First-principles data

crystal & system & functional & remark & result \\
\hline
isolated neutral Sr–Te atom pair & state: lowest found, energy reference: free atoms & scalar-relativistic Hartree-Fock & not checked against measurements & interaction energy (2.2 Å apart) 2.921 eV; interaction energy (2.4 Å apart) 0.392 eV; interaction energy (2.6 Å apart) -0.754 eV \\
isolated neutral Al–Tl atom pair & state: lowest found, energy reference: free atoms & scalar-relativistic r2SCAN & not checked against measurements; lacks spin-orbit coupling, which matters here & interaction energy (1.6 Å apart) 10.43 eV; interaction energy (1.8 Å apart) 3.919 eV; interaction energy (2 Å apart) 0.795 eV; interaction energy (2.2 Å apart) -0.641 eV; interaction energy (2.4 Å apart) -1.215 eV \\
an isolated pair of neutral Ca and Nb atoms & lowest electronic state found, relative to the separate atoms & scalar-relativistic MP2 & not checked against measurements & interaction energy (1.5 Å apart) 14.55 eV; interaction energy (1.6 Å apart) 9.315 eV; interaction energy (1.8 Å apart) 3.696 eV \\
an isolated pair of neutral Ne and Mg atoms & lowest electronic state found, relative to the separate atoms & scalar-relativistic ωB97M-V & not checked against measurements & interaction energy (0.35 Å apart) 841.7 eV; interaction energy (0.4 Å apart) 594.9 eV; interaction energy (0.45 Å apart) 433.3 eV; interaction energy (0.5 Å apart) 325.2 eV; interaction energy (0.6 Å apart) 200.7 eV; interaction energy (0.7 Å apart) 138.8 eV \\
an isolated pair of neutral Li and Hf atoms & lowest electronic state found, relative to the separate atoms & scalar-relativistic LDA & not checked against measurements & interaction energy (0.125 Å apart) 9115.2 eV; interaction energy (0.15 Å apart) 6516.2 eV; interaction energy (0.2 Å apart) 3607.9 eV; interaction energy (0.25 Å apart) 2179.6 eV; interaction energy (0.3 Å apart) 1414.6 eV; interaction energy (0.35 Å apart) 964.6 eV \\
isolated neutral Cu–Ru atom pair & state: lowest found, energy reference: free atoms & scalar-relativistic LDA & not checked against measurements & interaction energy (0.3 Å apart) 8097.8 eV; interaction energy (0.35 Å apart) 5440.0 eV; interaction energy (0.4 Å apart) 3762.4 eV; interaction energy (0.45 Å apart) 2688.2 eV; interaction energy (0.5 Å apart) 1974.6 eV; interaction energy (0.6 Å apart) 1037.4 eV \\
isolated neutral Li–Nb atom pair & state: lowest found, energy reference: free atoms & scalar-relativistic ωB97M-V & not checked against measurements & interaction energy (1.4 Å apart) 4.938 eV; interaction energy (1.5 Å apart) 3.527 eV; interaction energy (1.6 Å apart) 2.670 eV; interaction energy (1.8 Å apart) 0.896 eV; interaction energy (2 Å apart) -0.206 eV; interaction energy (2.2 Å apart) -0.831 eV \\
isolated neutral He–Cs atom pair & state: lowest found, energy reference: free atoms & scalar-relativistic LDA & not checked against measurements & interaction energy (0.8 Å apart) 69.72 eV; interaction energy (0.9 Å apart) 46.72 eV; interaction energy (1 Å apart) 32.40 eV; interaction energy (1.1 Å apart) 23.08 eV; interaction energy (1.2 Å apart) 16.71 eV; interaction energy (1.3 Å apart) 12.18 eV \\
isolated neutral Ca–Xe atom pair & state: lowest found, energy reference: free atoms & scalar-relativistic LDA & not checked against measurements & interaction energy (2 Å apart) 6.579 eV; interaction energy (2.2 Å apart) 3.340 eV; interaction energy (2.4 Å apart) 1.701 eV; interaction energy (2.6 Å apart) 0.885 eV; interaction energy (2.8 Å apart) 0.473 eV; interaction energy (3 Å apart) 0.252 eV \\
isolated neutral Y–Hf atom pair & state: lowest found, energy reference: free atoms & scalar-relativistic Hartree-Fock & not checked against measurements & interaction energy (0.8 Å apart) 579.4 eV; interaction energy (0.9 Å apart) 359.4 eV; interaction energy (1 Å apart) 227.3 eV \\
isolated neutral Y–Rh atom pair & state: lowest found, energy reference: free atoms & scalar-relativistic CCSD(T) & not checked against measurements & interaction energy (1 Å apart) 183.6 eV; interaction energy (1.1 Å apart) 109.9 eV; interaction energy (1.2 Å apart) 65.48 eV; interaction energy (1.3 Å apart) 38.01 eV; interaction energy (1.8 Å apart) -3.000 eV; interaction energy (2 Å apart) -4.911 eV \\
isolated neutral V–Cr atom pair & state: lowest found, energy reference: free atoms & scalar-relativistic CCSD(T) & not checked against measurements & interaction energy (0.25 Å apart) 6381.2 eV; interaction energy (0.3 Å apart) 4087.8 eV; interaction energy (0.35 Å apart) 2734.4 eV; interaction energy (0.4 Å apart) 1911.4 eV; interaction energy (0.45 Å apart) 1390.5 eV; interaction energy (0.5 Å apart) 1030.9 eV \\